First-principles data

Within r2SCAN ΔSCF, interstitial P in zinc-blende InP [F-43m] (charge -1, atom: P with 1 P at 2.18 Å and 2 In at 2.46 to 2.50 Å, part of the defect) (remark: such values missed their lab check, which had only other elements; one k-point can split like atoms by about 0.3 eV) is found to have a P 2p core-level shift relative to the perfect crystal of -1.06 eV, an initial-state contribution to the P 2p core-level shift relative to the perfect crystal of -1.11 eV and a screening contribution to the P 2p binding-energy shift with respect to the pristine crystal of 0.05 eV.